DFT results

formula & space group & case & theory & energy of substitution [eV] \\
\hline
Mn4HfSc & F-43m & manganese-site vanadium, 1 out of 16 & PET-OMat-S (machine-learned potential) & 0.1 \\